First-principles data

| Crystal | Space group | Case | Theory | Remark | Result |
|---|---|---|---|---|---|
| Mg2BrI3 | Pm | +3% uniaxial strain along [010] | HSE06+D3 | without LO-TO splitting | highest zone-center phonon frequency 270 cm⁻¹ |
| AlB2-type HfB2 | P6/mmm | - | DFT-r2SCAN | - | density of states within about 0.4 eV of the Fermi level 0.097 states/eV per atom; Drude plasma energy (mean over directions) 4.829 eV; Drude plasma energy (in the basal plane) 4.909 eV; Drude plasma energy (along c) 4.665 eV; resistivity times mean free path, ρλ (mean over directions) 21.72 10⁻¹⁶ Ω m²; resistivity times mean free path, ρλ (in the basal plane) 21.04 10⁻¹⁶ Ω m² |